Task: estimate the r²SCAN result for PtRh$_4$Sc$_5$ [P4/mmm].
Answer: PDOS(E$_F$) of scandium 3d orbitals per eV per atom of Sc 0.30, PDOS(E$_F$) of rhodium 4d orbitals per eV per atom of Rh 0.36 and PDOS(E$_F$) of platinum 5d orbitals per eV per atom of Pt 0.20

Task: estimate the r²SCAN result for Zn$_3$Pd$_2$Sc$_3$ [P$\bar{6}$2m].
Answer: unscreened Drude plasma energy 3.80 eV, lowest unscreened intraband plasma energy over electric-field directions 3.04 eV, position of the lowest plasmon resonance 12.66 eV, plasmonic figure of merit −ε′/ε″ at 633 nm 0.39, solar absorptance α$_s$ (opaque) 35 % and visible light transmittance of a 10 nm film 30 %

Q: What does r²SCAN give for Au$_2$CuTe$_4$ [C2/m]?
A: The ⟨V$_{Bader}$⟩(Cu) is 12.5 Å^3, the ⟨V$_{Bader}$⟩(Au) is 22.4 Å^3 and the ⟨V$_{Bader}$⟩(Te) is 28.4 Å^3.

Q: What does r²SCAN+rVV10 give for ReSnO$_4$Cl [Pmn2$_1$]?
A: The V$_{zz}$(Sn) is -14.3 ×10²¹ V/m², the η$_Q$(Sn) is 0.39, the V$_{zz}$(Re) is 12.3 ×10²¹ V/m², the η$_Q$(Re) is 0.10, the modulus of the rhenium nuclear quadrupole coupling e²Qq/h is 579 MHz and the frequency of the uppermost Re NQR line is 173 MHz.

Q: What does HSE give for CaMo$_3$O$_{13}$P$_3$ [P2$_1$/m]?
A: The calculated bandgap is 2.16 eV.

Task: estimate the r²SCAN+U result for Ni(VO)2(PO4)2·4H2O [I4/m].
Answer: conduction-band effective mass 7.00 m_e

Q: What does r²SCAN give for Ir$_2$V$_5$Ta [P$\bar{4}$m2]?
A: The interband part of Im ε(ω) at a photon energy of 0.5 eV is 73, the interband part of Im ε(ω) at a photon energy of 0.75 eV is 85, the interband part of Im ε(ω) at a photon energy of 1 eV is 57, the interband part of Im ε(ω) at a photon energy of 1.25 eV is 47, the interband part of Im ε(ω) at a photon energy of 1.5 eV is 43 and the interband part of Im ε(ω) at a photon energy of 2 eV is 40.

Q: What does r²SCAN give for Zn$_2$Ni$_4$La$_3$ [C2/m]?
A: The C$_{11}$ is 115 GPa, the C$_{12}$ is 63.3 GPa, the C$_{13}$ is 62.3 GPa, the C$_{22}$ is 131 GPa, the C$_{23}$ is 65.8 GPa and the C$_{33}$ is 111 GPa.

Q: What does r²SCAN shifted to the HSE06 gap give for Ag$_3$InP$_2$O$_8$ [C2/m]?
A: The absorption threshold for vertical transitions at α = 1 μm⁻¹ is 4.08 eV, the calculated blueshift of the absorption onset from the bandgap is 1.10 eV, the absorption threshold for vertical transitions at α = 10 μm⁻¹ is 5.70 eV, the direct-transition absorption coefficient α(589 nm) is 0.00 per μm and the photovoltaic efficiency limit of a 0.5 μm film from direct optical transitions is 0.3 %.

Task: estimate the r²SCAN result for Rh$_5$CrTi$_6$ [Cmmm].
Answer: ΔH$_f$ -0.70 eV atom⁻¹

Q: What does r²SCAN give for SrZn2Sn2 [P21/m]?
A: The PDOS(E$_F$) of strontium 4d orbitals per eV per atom of Sr is 0.14, the PDOS(E$_F$) of zinc 3d orbitals per eV per atom of Zn is 0.006, the PDOS(E$_F$) of tin 5s orbitals per eV per atom of Sn is 0.035 and the PDOS(E$_F$) of tin 5p orbitals per eV per atom of Sn is 0.26.

Q: What does r²SCAN give for Ni$_3$Y$_4$C$_5$ [C2/m]?
A: The interband part of Im ε(ω) at a photon energy of 0.5 eV is 39, the interband part of Im ε(ω) at a photon energy of 0.75 eV is 41, the interband part of Im ε(ω) at a photon energy of 1 eV is 25, the interband part of Im ε(ω) at a photon energy of 1.25 eV is 18, the interband part of Im ε(ω) at a photon energy of 1.5 eV is 17 and the interband part of Im ε(ω) at a photon energy of 2 eV is 9.7.

Q: What does r²SCAN give for Pd$_4$MgCa$_2$As$_3$ [P$\bar{4}$m2]?
A: The Drude plasma energy ħΩ_p is 3.67 eV, the Fermi-surface rms average of v$_F$ is 4.54 ×10⁵ m/s, the bulk resistivity × electron mean free path is 17.2 ×10⁻¹⁶ Ω m², the minimum plasma frequency is 3.61 eV, the Drude plasma energy (maximum over directions) is 3.78 eV and the ρλ product along the best axis is 16.4 ×10⁻¹⁶ Ω m².

Q: What does r²SCAN give for Nb$_2$TaO$_7$F [Cmmm]?
A: The 2p orbital population per F atom (occupied states) is 5.6 and the F 2p-band center vs. VBM (occupied states) is -4.06 eV.

Q: What does r²SCAN+rVV10 give for CdPb$_2$Cs$_3$Br$_9$ [P$\bar{3}$m1]?
A: The V/N is 38.0 Å³ per atom.

Task: estimate the r²SCAN+rVV10 result for PbBaI$_4$ [C2/m].
Answer: energy above hull (E$_{hull}$) 61 meV per atom, energy of cohesion 3.21 eV atom⁻¹, crystallographic density D$_x$ 5.04 g cm⁻³ and energy of formation including the spin-orbit interaction -1.300 eV atom⁻¹

Q: What does r²SCAN give for PdY$_2$La [P4/mmm]?
A: The unscreened Drude plasma energy is 3.25 eV, the lowest unscreened intraband plasma energy over electric-field directions is 2.36 eV, the position of the lowest plasmon resonance is 10.85 eV, the plasmonic figure of merit −ε′/ε″ at 633 nm is 0.35, the solar absorptance α$_s$ (opaque) is 39 % and the visible light transmittance of a 10 nm film is 27 %.

Q: What does r²SCAN+rVV10 shifted to the HSE06 gap give for NdK$_2$P$_2$S$_7$ [P2$_1$/c]?
A: The 589 nm refractive index for polarization 36° off the c-axis is 2.19, the n (E ∥ b, λ = 589 nm) is 2.25 and the refractive index at 589 nm for light polarized at 53° to a is 2.32.

Q: What does r²SCAN give for CsNiHfS3 [Cmcm]?
A: The calculated bandgap is 0.00 eV.

Q: What does r²SCAN give for Ge$_2$TeS [P2$_1$/m]?
A: The average partial charge on germanium by Bader partitioning is 0.66 e, the average partial charge on tellurium by Bader partitioning is -0.43 e and the average partial charge on sulfur by Bader partitioning is -0.88 e.

Q: What does r²SCAN give for GaRhS3 [Pnma]?
A: The m$_h$* (∥ c) is 0.97 m_e, the effective mass of holes in the a direction is 1.6 m_e and the hole effective mass along [010] is 1.8 m_e.

Task: estimate the r²SCAN result for BiY$_3$O$_3$ [C2/m].
Answer: VB1–VB2 splitting 0.07 eV

Task: estimate the r²SCAN result for AgAlSe$_2$O$_6$ [Pna2$_1$].
Answer: 2p orbital population per O atom (occupied states) 5.0 and O 2p-band center vs. VBM (occupied states) -3.43 eV

Task: estimate the r²SCAN+rVV10 result for C$_6$H$_8$CoO$_4$ [P2/c].
Answer: antiferromagnetic transition temperature 8.7 K, T$_{MF}$ 23 K, Weiss temperature -23 K, magnon energy bandwidth 3.9 meV and maximum magnon velocity v$_{max}$ 2.3 km/s